Calculated properties

Calculations on Ge4Se3Te (space group #6) ((001)-plane biaxial strain: -3.6%) with SCAN yield a computed energy gap of 0.00 eV.

Calculations on BiTe (space group R-3m) (+1.5% biaxial strain in the (0001) plane) with PBEsol (remark: doubtful) yield an E_strain of 2.580 meV per atom.

Calculations on K2Ca2AsBi (space group P4mm) with PBE yield a heat of formation of -0.77 eV/atom.

Calculations on wurtzite SiGe (space group P63mc) with PW91 yield a computed energy gap of 0.39 eV. Experimentally, Si0.5Ge0.5 (alloy, amorphous) has an optical gap of 1.43 eV (film, hydrogenated a-Si,Ge:H, about 50 at.% Ge, magnetron sputtered, Tauc plot).

Calculations on CoNi2TiAl4 (space group #47) with SevenNet-l3i5 (machine-learned potential) yield a lowest zone-center optical phonon frequency (negative if imaginary) of 23.08 cm^-1.

With PBEsol, we obtain for W2MoO9 (space group #65) ((001)-plane biaxial strain: +2%) a computed energy gap of 0.24 eV.

With SevenNet-l3i5 (machine-learned potential), we obtain for GeSiO4 (space group #4) a volume per atom of 15.5 Å3/atom.

With PBE, we obtain for Fe2Pt3Ni3 (space group #25) (+2.4% (001) biaxial strain, out-of-plane dimension fixed) a magnetization M of 1.19 μB/atom.